DFT (r2SCAN) predicts that a (001) slab of protactinium tetrachloride in I41/amd, no. 141 (slab thickness = 9.4 Å) has a largest local magnetic moment (spin contribution) of 0.965 μ_B.

vdW-DF2 predicts that substitutional Zr on the Al site (site 2 of 2) in monocalcium aluminate in P21/m, no. 11 (site fraction 1/8) (remark: doubtful: differences from other cells or methods may come from unequal k-meshes, smearings or other settings) has a largest local magnetic moment (spin contribution) of 0.478 μ_B.

HISS predicts that a (11-20) slab of IrBaSbO6 in P312, no. 149 (slab thickness = 8.0 Å) has a largest local magnetic moment (spin contribution) of 0.637 μ_B.

hybrid DFT (HSE06) gives a (001) slab of VNaF4 in P21/c, no. 14 (slab thickness = 11.0 Å) a largest local magnetic moment (spin contribution) of 1.613 μ_B.

hybrid DFT (HSE06) gives AlFeO4 in I41md, no. 109 (remark: not the ground state) a largest local magnetic moment (spin contribution) of 2.587 μ_B.

DFT (r2SCAN) gives substitutional Ru on the Ni site in perovskite NiLaO3 in R-3c, no. 167 (dopant: Ru, 25%) (remark: doubtful) a largest local magnetic moment (spin contribution) of 1.767 μ_B.

PBEsol+SOC gives KCrO2 in P63/mmc (remark: not the ground state) a largest local magnetic moment (spin contribution) of 2.830 μ_B and a magnitude of the largest atomic orbital magnetic moment of 0.035 μ_B.

DFT (r2SCAN) predicts that the (110) surface of Mn2NiAl3 in P4/mmm (3.9 Å film) has a largest local magnetic moment (spin contribution) of 3.969 μ_B.

hybrid DFT (HSE06) gives a (100) slab of CrEuO4 in I41/amd, no. 141 (slab thickness = 3.6 Å) a largest local magnetic moment (spin contribution) of 6.437 μ_B.

r²SCAN+rVV10 gives the (11-20) surface of KCrSeTe in R3m (3.9 Å film) a largest local magnetic moment (spin contribution) of 3.188 μ_B.

hybrid DFT (HSE06) predicts that an ultrathin sheet of UNI has a largest local magnetic moment (spin contribution) of 1.563 μ_B.

DFT (r2SCAN) predicts that ordered Ba0.5Ca0.5RuO4 in P-1, no. 2 has a largest local magnetic moment (spin contribution) of 0.920 μ_B.

DFT-PBEsol predicts that a (010) slab of NiMnSc2O6 in P21/c, no. 14 (slab thickness = 5.3 Å) (remark: not the ground state) has a largest local magnetic moment (spin contribution) of 2.430 μ_B.

DFT (LDA) predicts that manganese selenide in I-4m2, no. 119 has a largest local magnetic moment (spin contribution) of 4.531 μ_B.

hybrid DFT (HSE06) gives ZrCrCN in R3m, no. 160 (remark: not the ground state) a largest local magnetic moment (spin contribution) of 2.680 μ_B.

DFT (r2SCAN) predicts that substitutional Mg on the La site in RuLaBa2O6 in P-1, no. 2 (site fraction 1/4) (remark: not the ground state; doubtful: differences from other cells or methods may come from unequal k-meshes, smearings or other settings) has a largest local magnetic moment (spin contribution) of 1.738 μ_B.

r²SCAN+rVV10 gives Rb2NaMnF6 in I4/mmm a largest local magnetic moment (spin contribution) of 3.429 μ_B.

DFT-PBEsol gives Er2Ba3O5Cl2 in I4/mmm, no. 139 a largest local magnetic moment (spin contribution) of 2.850 μ_B.

PBEsol+SOC predicts that a (110) slab of PdRhFe in P4/nmm, no. 129 (slab thickness = 3.8 Å) has a largest local magnetic moment (spin contribution) of 3.069 μ_B and a magnitude of the largest atomic orbital magnetic moment of 0.056 μ_B.

DFT (r2SCAN) predicts that MnUBa2O6 in Fm-3m, no. 225 has a largest local magnetic moment (spin contribution) of 4.287 μ_B.

DFT (r2SCAN) gives RuBiF6 in R-3, no. 148 a largest local magnetic moment (spin contribution) of 0.733 μ_B.

rev-vdW-DF2 predicts that As substituting for Mg in MgO2 in Pa-3 (1 in 16) (remark: doubtful: the cell's symmetry or starting geometry may have kept it from a lower structure) has a largest local magnetic moment (spin contribution) of 0.062 μ_B.

DFT (r2SCAN) gives a thin (010)-oriented layer of OsMgO4 (~13 Å thick ({110} of the parent tetragonal lattice), outermost O replaced by S) (remark: doubtful: the result may have an error that comes from the set-up or the analysis) a largest local magnetic moment (spin contribution) of 0.778 μ_B.

TASK predicts that a neutral As vacancy (site 4 of 5) in ordered In0.125Al0.875P0.125As0.875 in Cm, no. 8 (32-atom supercell) has a largest local magnetic moment (spin contribution) of 0.101 μ_B.

DFT-PBEsol gives a (010) slab of MnCa5P4 in Cm, no. 8 (slab thickness = 4.0 Å) (remark: not the ground state) a largest local magnetic moment (spin contribution) of 3.764 μ_B.

DFT (r2SCAN) gives Cu2MnGeSe4 in Pmn21 a largest local magnetic moment (spin contribution) of 4.395 μ_B.

HSEsol gives a (101) slab of copper sulfate in P-42c, no. 112 (slab thickness = 11.8 Å) a largest local magnetic moment (spin contribution) of 0.802 μ_B.

rSCAN gives substitutional Ge on the P site in ADP (H6PNO4) in I-42d, no. 122 (site fraction 1/4) (remark: doubtful: the cell's symmetry or starting geometry may have kept it from a lower structure) a largest local magnetic moment (spin contribution) of 0.210 μ_B.

HLE17 predicts that Ce5Si3 in I4/mcm (remark: doubtful) has a largest local magnetic moment (spin contribution) of 1.679 μ_B.

hybrid DFT (HSE06) predicts that a (010) slab of Ti2NbHfO8 in Cmmm, no. 65 (slab thickness = 10.0 Å) has a largest local magnetic moment (spin contribution) of 0.678 μ_B.

DFT (LDA) predicts that substitutional In on the Sn site in SnH2F2 in P21, no. 4 (site fraction 1/6) (remark: doubtful: differences from other cells or methods may come from unequal k-meshes, smearings or other settings) has a largest local magnetic moment (spin contribution) of 0.741 μ_B.

HISS gives a sheet of NbCr2Se6 in C2/m (2 layers) a largest local magnetic moment (spin contribution) of 3.114 μ_B.